Calculations on tetragonal ordered Zn0.8Hg0.2O (space group I4/m) with MACE-MPA-0 (machine-learned potential) (remark: without LO-TO splitting) yield a highest phonon wavenumber at q = 0 (without LO–TO splitting) of 492 cm^-1.